gaseous TeCl, name: tellurium monochloride by G0W0@ωB97X-D3(BJ)//ωB97X-D3(BJ) (remark: not checked against measurements) -> binding energy of the occupied level numbered 7 from the HOMO, degenerate sets counted once 13.3 eV, binding energy of the occupied level numbered 8 from the HOMO, degenerate sets counted once 19.0 eV, binding energy of the occupied level numbered 9 from the HOMO, degenerate sets counted once 19.9 eV, binding energy of the occupied level numbered 10 from the HOMO, degenerate sets counted once 25.6 eV
near-interface Ge dangling bond backed by three Ge, GeO2 on Ge(110), depth 0.9 Å in Ge at interface 1, E_F at the Ge valence-band maximum, relative to isolated H2 molecules by DFT (r2SCAN) (remark: one site in one model; not checked against measurements) -> formation energy relative to the H-passivated site (q = +1) 1.19 eV, formation energy relative to the H-passivated site (q = 0) 0.79 eV, formation energy relative to the H-passivated site (q = -1) 0.70 eV
interfacial P in the Ru(0001)/Ti(0001) coincidence cell, area per solute 1.01 nm², surface cell ratio 16:13, relative rotation 13.9°, residual Ti strain 2.2% / 2.2% by DFT (r2SCAN) (remark: this method missed its lab check; an idealized interface, with no sites tried inside the Ti; a lower structure may exist; the conductor would break within itself first) -> ΔW_sep per solute atom (Rice-Wang), solute on the Ru fracture surface, negative for embrittlement -1.06 eV, solute-induced change in work of separation, with the solute on the Ru side after fracture -0.17 J m-2
inward S diffusion at stepped Rh(211), S areal density 1.4 nm⁻², initial state: most stable surface site, final state: most stable subsurface site no deeper than 2.15 Å by BEEF-vdW + harmonic transition-state theory on rescaled rev-vdW-DF2 geometries and vibrations (remark: not checked against measurements; rough, as the saddle is mainly a motion of other atoms; the saddle leads to a state with a displaced host atom) -> common logarithm of the first-order rate constant (s⁻¹) at 200 °C -15.5, common logarithm of the first-order rate constant (s⁻¹) at 300 °C -10.6, common logarithm of the first-order rate constant (s⁻¹) at 400 °C -7.2
amorphous In-Ga-O with In:Ga = 1:5, O atom (bonded to 3 Ga; 3.41 Å from the defect) at interstitial H (charge -1; as a hydroxyl; nearest metals Ga at 2.3 Å, Ga at 2.5 Å, Ga at 2.6 Å, Ga at 2.7 Å and Ga at 2.7 Å) by LAK on r2SCAN geometries (remark: such values missed their lab check; a learned potential made the glass; metals trap two of the electrons, and in HSE06 such forms are almost never as stable as charge +1; includes a lasting rearrangement of the glass) -> ¹⁷O QCC (C_Q) 4.77 MHz
GaP (F-43m) at a substitutional Sc doping level of 7.7×10²⁰ cm⁻³ (Ga-site dopant fraction x = 3.12%), periodic neutral impurities, r2SCAN lattice of the undoped host, spin-orbit coupling neglected by LAK on r2SCAN geometries (remark: not checked against measurements) -> number of free carriers each dopant contributes to the host bands 0.00
amorphous In-Ga-Zn-O (In:Ga:Zn = 2:1:2), Ga atom (bonded to 5 O at 1.85 to 2.17 Å), no defects, quench #5 by DFT (r2SCAN) (remark: such values missed their lab check; a learned potential made the glass) -> C_Q(⁷¹Ga) -17.7 MHz, quadrupole asymmetry parameter η 0.73
(111) face of bare aluminum, ordered monolayer of the carboxylic acid C9H18O2 (R-COOH → RCOO* + ½ H2, R = octyl) by optB88-vdW on rev-vdW-DF2 geometries (remark: not checked against measurements; a thicker slab binds a little more weakly; a small difference, which magnifies errors) -> grafting energy per additional molecule between grafting densities of 3.63 and 4.15 nm⁻² (negative = favourable) -2.8 eV, grafting energy per additional molecule between grafting densities of 4.15 and 4.84 nm⁻² (negative = favourable) -2.5 eV